Compound	Symmetry	Case	expt.	Method	Remark	Result
GaInCuAgTe4	I-4	-	-	strained cells' stresses (r2SCAN)	-	longitudinal modulus C_L as entered in AMSET 74 GPa
Zn3(AsO4)2	P21/c	-	-	HSE06, of the electrons alone, at long wavelengths	-	birefringence 0.051; index of refraction 1.716
CrB-type vanadium monoboride	-	wavelength: 633, thickness: 10	-	DFT (r2SCAN)	-	lowest plasma energy ħω_p over all polarisations 3.49 eV; ω_p,mid/ω_p,max (principal values) 0.99; 633 nm reflectivity 54 %; localised surface plasmon Q factor (−ε_1/ε_2) for 633 nm light 0.00; L* colour parameter 75; CIELAB a* 5
V3MgO8	P21/c	-	-	r2SCAN+U	-	modulus of elasticity in shear 46 GPa; elastic modulus 120 GPa
Al2CS	I-42d	-	-	DFT (r2SCAN)	-	mass per unit volume 2.67 g/cm3; energy relative to competing phases -23 meV per atom; cohesive energy 5.16 eV/atom
NiCoSi	Pnma	-	-	DFT (r2SCAN)	the magnetic order is undecided	maximum magnetic moment on an individual atom 1.20 Bohr magnetons; magnetization 0.00 T; magnitude of the spin polarisation of the Fermi-level density of states 0.00 %; E(lowest non-FM order) − E(FM) -2 meV per magnetic atom
BiGeTe3	P-31m	-	-	r2SCAN+D4	-	largest eigenvalue of κ_lat (r2SCAN, phonon BTE, T = 300 K) 2.69 W/m·K
MgBe2Te3	Cc	-	-	DFT (r2SCAN)	-	formation energy from the elements -0.62 eV/atom
indium pyrosilicate (In2Si2O7)	C2/m	-	-	DFT (r2SCAN)	-	theoretical VBM–CBM gap 3.63 eV
Ba5OS4	R-3m	-	-	rev-vdW-DF2	-	net spin moment 0.00 μ_B/atom
iron(II) diphosphate (Fe2P2O7)	P21/c	-	-	Boltzmann equation in r2SCAN+U	without scattering by spins	ratio of κ_ph along the most conductive direction to that along the least conductive (300 K, Boltzmann equation, r²SCAN+U) 1.55; smallest principal value of the lattice thermal conductivity tensor at 300 K from the Boltzmann transport equation with r²SCAN+U 1.37 W/m·K; average lattice thermal conductivity at 300 K (r2SCAN+U) 1.70 W/m·K
Ho4GaSe3	I4/mmm	-	-	r2SCAN+rVV10	4f moments left out	net spin moment 0.00 μ_B/atom
GaGeO3	P-31m	-	-	Slack's formula on r2SCAN's elastic constants	-	lattice thermal conductivity at 300 K from the Slack model 7.7 W/m·K
Ag5Pd3	Cmmm	-	-	rev-vdW-DF2	-	formation energy from the elements -0.05 eV/atom
dithallium tritelluride (Tl2Te3)	C2/c	-	-	DFT (r2SCAN)	-	net spin moment 0.00 μ_B/atom
dihafnium silicide (Hf2Si)	I4/mcm	(321) surface	-	DFT (r2SCAN)	-	γ_surf 2.47 J/m2
AlLa3O	Pm-3m	-	-	Meep, on r2SCAN	-	wire-grid polarizer extinction ratio at 365 nm 15.6 dB; transmittance of the wire-grid polariser at a wavelength of 365 nm 60 %
Pt2Y6C	P21/c	(011) surface	-	DFT (r2SCAN)	-	electron work function 3.33 eV
ordered In1.5Ga0.5O3	Ia-3	-	-	DFT (r2SCAN)	-	modulus of elasticity in shear 72 GPa; elastic modulus 190 GPa
mercury(II) telluride (HgTe)	F-43m	temperature: 300	thermal conductivity = 2 W/(m K) (sphalerite, 300 K)	Boltzmann equation in PET-MAD, on a structure that the potential relaxed and DFT didn't	-	average lattice thermal conductivity at 300 K from the Boltzmann transport equation with a machine-learned potential 1.40 W/m·K; κ_ph at 300 K along the most thermally conductive direction, from the BTE using a machine learning potential (MLP) 1.40 W/m·K; Boltzmann-transport lattice thermal conductivity κ_l along the poorest-conducting direction at 300 K from a machine-learned force field 1.40 W/m·K; max-to-min anisotropy ratio of the phonon thermal conductivity at 300 K from BTE calculations with a machine-learned force field 1.00; directionally averaged lattice thermal conductivity κ_L of the isotopically pure crystal at 300 K from the phonon BTE with an ML potential 1.41 W/m·K; mean relative phonon linewidth at 300 K (BTE, machine-learning potential) 6.98 %
SnAl2Te	I-42d	-	-	strained cells' stresses (r2SCAN)	-	longitudinal modulus C_L as entered in AMSET 82 GPa
KGeIO6	P312	-	-	hybrid DFT (HSE06)	-	formation energy from the elements -1.03 eV/atom
YCoGa3Ge	Cmcm	(112) surface, no spin	-	DFT (r2SCAN)	-	γ_surf 1.08 J/m2
Mg2PN3	Cmc21	-	-	AMSET without the carriers' screening of phonons (r2SCAN's bands fitted to HSE06's, with spin-orbit coupling)	-	relative contribution of polar optical phonons to electron scattering in the pure crystal at 600 K 80 %; n-type power factor anisotropy at 600 K (AMSET, best-axis peak over worst-axis value at the same doping) 2.2; AMSET power factor at 600 K and optimal electron doping along the most favourable axis 10.6 μW/(cm K²); n-type electrical conductivity from AMSET at a carrier density of 10¹⁹ cm⁻³ and T = 600 K 35 S/cm; μ_n from AMSET at 600 K and 10¹⁹ electrons/cm³ 22 cm²/Vs